DFT results

DFT-r2SCAN predicts that Co1 Fe1 (space group P-6m2, hexagonal) (fixed TiCo cell) (remark: doubtful) has a net spin moment of 2.41 Bohr magnetons per atom. In experiments on unstrained Co1 Fe1 (CsCl type (B2), Pm-3m), the saturation moment per atom is 2.35 μB (atomically ordered).
revPBE predicts that Al2 Cu1 (space group P-3m1, trigonal) (remark: without LO-TO splitting) has an ω_max(Γ) of 345 cm^-1.
PBE+D3(BJ) predicts that Nb1 Sb1 Se4 (space group P-6m2, hexagonal) (fixed SbNbS4 cell) has an average nearest-neighbor distance ⟨dNN⟩ of 2.662 Å and a ⟨dNN⟩ (Se site, 3-fold coordination) of 2.662 Å.
DFT-PBEsol predicts that Ir1 Mn3 N1 (space group P-4m2, tetragonal) ([100] axis strained uniaxially by -2.4%) has a net spin moment of 0.00 Bohr magnetons per atom.
LDA+U predicts that Al1 Au1 O2 (space group P3m1, trigonal) has a mean magnitude of the group velocity on the Fermi surface of 1.445 10⁵ m/s.
DFT-PBE gives Ga1 In1 N2 (space group P3m1, trigonal) (-1.5% (11-20) biaxial strain) a V/N of 13.7 Å^3/atom.
revTPSS predicts that Ga1 In4 P5 (space group Imm2, orthorhombic) (external pressure of 0.5 GPa) has a V/N of 24.5 Å^3/atom.
DFT-PBE gives Ba4 Mg1 O15 Zr5 (space group Cmmm, orthorhombic) a V/N of 14.8 Å^3/atom.
PET-OMat-S (machine-learned potential) predicts that As2 Au1 Mn1 Sr1 (space group I-4m2, tetragonal) has a formation energy of -0.51 eV atom⁻¹.
HSE06@PBE gives a sheet of Ga1 Te1 (fixed GaSe cell) a calculated energy band gap of 1.32 eV.
DFT-PBE gives Al1 In1 Sb2 (space group R3m, rhombohedral) ([0001] axis strained uniaxially by -1%) (remark: doubtful: the gap is so narrow that the bands may be inverted) a direction-averaged hole mass mh (harmonic mean) of 0.052 m_0.
DFT-PBE gives CsCl-type YRh (remark: doubtful) a DOS within ~0.2 eV of EF of 0.565 states/eV per atom and a mean magnitude of the group velocity on the Fermi surface of 4.853 10⁵ m/s.